BaSnSi3O9 (space group P-6c2) | r2SCAN meta-GGA | n(Ba 5p) per atom summed over filled states 5.9 | VBM-referenced center of mass of the occupied Ba 5p partial DOS -10.31 eV | n(Sn 5s) per atom summed over filled states 0.6 | VBM-referenced center of mass of the occupied Sn 5s partial DOS -7.04 eV | n(Sn 5p) per atom summed over filled states 0.9 | VBM-referenced center of mass of the occupied Sn 5p partial DOS -4.35 eV
CoPtGeAs (space group P3m1) | r2SCAN meta-GGA | n(Co 3d) per atom summed over filled states 8.0 | occupied Co 3d band centre relative to EF -1.88 eV | n(Pt 5d) per atom summed over filled states 8.8 | occupied Pt 5d band centre relative to EF -4.11 eV | n(Ge 4s) per atom summed over filled states 1.5 | occupied Ge 4s band centre relative to EF -9.29 eV
NaBa4Ge3S10Cl (space group P63) | r2SCAN+rVV10 | n(Ba 5p) per atom summed over filled states 6.0 | VBM-referenced center of mass of the occupied Ba 5p partial DOS -11.88 eV | n(Ge 4s) per atom summed over filled states 1.2 | VBM-referenced center of mass of the occupied Ge 4s partial DOS -10.24 eV | n(Ge 4p) per atom summed over filled states 2.2 | n(S 3p) per atom summed over filled states 4.9
LaO(O2) (space group Cmcm) | r2SCAN meta-GGA | n(La 5d) per atom summed over filled states 1.1 | VBM-referenced center of mass of the occupied La 5d partial DOS -2.65 eV | n(La 4f) per atom summed over filled states 0.2 | VBM-referenced center of mass of the occupied La 4f partial DOS -1.68 eV | n(O 2p) per atom summed over filled states 4.3 | VBM-referenced center of mass of the occupied O 2p partial DOS -3.35 eV
Ni4CuZn7 (space group P-1) | r2SCAN meta-GGA | n(Ni 3d) per atom summed over filled states 9.1 | occupied Ni 3d band centre relative to EF -1.60 eV | n(Cu 3d) per atom summed over filled states 9.8 | occupied Cu 3d band centre relative to EF -3.47 eV | n(Zn 3d) per atom summed over filled states 10 | occupied Zn 3d band centre relative to EF -7.65 eV
Sc2Ga3Al (space group Fmmm) | r2SCAN meta-GGA | n(Sc 3d) per atom summed over filled states 2.0 | occupied Sc 3d band centre relative to EF -1.91 eV | n(Ga 4s) per atom summed over filled states 1.0 | occupied Ga 4s band centre relative to EF -7.48 eV | n(Ga 4p) per atom summed over filled states 2.4 | occupied Ga 4p band centre relative to EF -3.56 eV
Sc4NiCu2Ga (space group R-3m) | r2SCAN meta-GGA | n(Ga 4s) per atom summed over filled states 1.3 | occupied Ga 4s band centre relative to EF -6.63 eV | n(Ga 4p) per atom summed over filled states 2.9 | occupied Ga 4p band centre relative to EF -2.31 eV
FeNiB (space group Pnma) | r2SCAN meta-GGA | n(Fe 3d) per atom summed over filled states 6.6 | occupied Fe 3d band centre relative to EF -3.27 eV | n(Ni 3d) per atom summed over filled states 8.7 | occupied Ni 3d band centre relative to EF -3.01 eV | n(B 2p) per atom summed over filled states 2.9 | occupied B 2p band centre relative to EF -4.70 eV
Sc2CrCo3 (space group P63/mmc) | r2SCAN meta-GGA | n(Sc 3d) per atom summed over filled states 1.9 | occupied Sc 3d band centre relative to EF -1.96 eV | n(Cr 3d) per atom summed over filled states 5.1 | occupied Cr 3d band centre relative to EF -2.04 eV | n(Co 3d) per atom summed over filled states 7.8 | occupied Co 3d band centre relative to EF -2.46 eV
La5P4Te (space group Immm) | r2SCAN+rVV10 | n(La 5d) per atom summed over filled states 2.0 | n(La 4f) per atom summed over filled states 0.2 | occupied La 4f band centre relative to EF -2.07 eV | n(P 3p) per atom summed over filled states 3.9 | occupied P 3p band centre relative to EF -2.26 eV | n(Te 5s) per atom summed over filled states 1.5
MgTa2B6 (space group P6/mmm) | r2SCAN meta-GGA | n(Ta 5d) per atom summed over filled states 3.9 | occupied Ta 5d band centre relative to EF -4.68 eV | n(B 2p) per atom summed over filled states 2.7 | occupied B 2p band centre relative to EF -5.95 eV
AgMnP2Se6 (space group C2) | r2SCAN+rVV10 | n(Ag 4d) per atom summed over filled states 9.8 | occupied Ag 4d band centre relative to EF -3.62 eV | n(Mn 3d) per atom summed over filled states 5.3 | occupied Mn 3d band centre relative to EF -3.33 eV | n(P 3p) per atom summed over filled states 3.0 | n(Se 4p) per atom summed over filled states 4.5
ZrPtGa5 (space group P4/mmm) | r2SCAN meta-GGA | n(Ga 4p) per atom summed over filled states 2.0 | occupied Ga 4p band centre relative to EF -4.36 eV
PdRh2Te4 (space group C2/m) | r2SCAN meta-GGA | n(Pd 4d) per atom summed over filled states 9.3 | occupied Pd 4d band centre relative to EF -3.21 eV | n(Rh 4d) per atom summed over filled states 8.4 | occupied Rh 4d band centre relative to EF -2.72 eV | n(Te 5s) per atom summed over filled states 1.8 | occupied Te 5s band centre relative to EF -11.95 eV
La5Ga2Sb (space group I4/mcm) | r2SCAN meta-GGA | n(La 5d) per atom summed over filled states 2.1 | occupied La 5d band centre relative to EF -1.49 eV | n(La 4f) per atom summed over filled states 0.1 | occupied La 4f band centre relative to EF -1.04 eV | n(Ga 4s) per atom summed over filled states 1.2 | occupied Ga 4s band centre relative to EF -5.77 eV
Mg4Pd2Sn3 (space group C2/m) | r2SCAN meta-GGA | n(Pd 4d) per atom summed over filled states 9.5 | occupied Pd 4d band centre relative to EF -3.71 eV | n(Sn 5s) per atom summed over filled states 1.6 | occupied Sn 5s band centre relative to EF -7.66 eV | n(Sn 5p) per atom summed over filled states 3.4 | occupied Sn 5p band centre relative to EF -3.11 eV
Sc5Co4Zn (space group P4/mmm) | r2SCAN meta-GGA | n(Sc 3d) per atom summed over filled states 2.0 | occupied Sc 3d band centre relative to EF -1.63 eV | n(Co 3d) per atom summed over filled states 7.9 | occupied Co 3d band centre relative to EF -1.67 eV | n(Zn 3d) per atom summed over filled states 9.9 | occupied Zn 3d band centre relative to EF -7.24 eV
Na2CaCeF8 (space group I-4m2) | r2SCAN meta-GGA | n(Ce 5d) per atom summed over filled states 1.1 | VBM-referenced center of mass of the occupied Ce 5d partial DOS -2.41 eV | n(Ce 4f) per atom summed over filled states 0.8 | VBM-referenced center of mass of the occupied Ce 4f partial DOS -1.20 eV | n(F 2p) per atom summed over filled states 5.6 | VBM-referenced center of mass of the occupied F 2p partial DOS -1.31 eV
LaRh2GeSb (space group P4/nmm) | r2SCAN meta-GGA | n(Ge 4s) per atom summed over filled states 1.3 | occupied Ge 4s band centre relative to EF -8.94 eV | n(Ge 4p) per atom summed over filled states 2.7 | occupied Ge 4p band centre relative to EF -3.14 eV | n(Sb 5s) per atom summed over filled states 1.5 | occupied Sb 5s band centre relative to EF -10.24 eV
Rb3YTh2Te6 (space group C2/m) | r2SCAN+rVV10 | n(Te 5s) per atom summed over filled states 1.7 | occupied Te 5s band centre relative to EF -11.87 eV | n(Te 5p) per atom summed over filled states 4.7 | occupied Te 5p band centre relative to EF -3.55 eV
FeRhPt14 (space group Amm2) | r2SCAN meta-GGA | n(Fe 3d) per atom summed over filled states 6.4 | occupied Fe 3d band centre relative to EF -3.99 eV | n(Rh 4d) per atom summed over filled states 8.2 | occupied Rh 4d band centre relative to EF -2.82 eV | n(Pt 5d) per atom summed over filled states 8.9 | occupied Pt 5d band centre relative to EF -3.45 eV
Sr3Ag3Al (space group C2/m) | r2SCAN meta-GGA | n(Ag 4d) per atom summed over filled states 9.9 | occupied Ag 4d band centre relative to EF -5.09 eV | n(Al 3p) per atom summed over filled states 2.8 | occupied Al 3p band centre relative to EF -1.98 eV
Fe2As3S (space group Pm) | r2SCAN meta-GGA | n(Fe 3d) per atom summed over filled states 6.9 | occupied Fe 3d band centre relative to EF -1.85 eV | n(As 4s) per atom summed over filled states 1.7 | occupied As 4s band centre relative to EF -11.05 eV | n(As 4p) per atom summed over filled states 3.4 | occupied As 4p band centre relative to EF -3.63 eV
(O2)BiF6 (space group P-1) | r2SCAN+rVV10 | n(F 2p) per atom summed over filled states 5.5 | VBM-referenced center of mass of the occupied F 2p partial DOS -1.40 eV